DFT results

When B trapped at a vacancy of Al in Ti2AlN (space group P63/mmc) (B next to 6 Al and 6 Ti) is calculated with r2SCAN, the shortest B-Al interatomic distance is 2.62 Å, the shortest B-Ti interatomic distance is 2.64 Å and the B offset from the closest perfect-lattice Al position (a vacancy) is 0.40 Å.